Computed values

We ran DD-RSH-CAM with spin-orbit coupling on edgarbaileyite (Hg6Si2O7) and found that its computed DD-RSH-CAM minimum direct gap minus fundamental gap is 0.47 eV.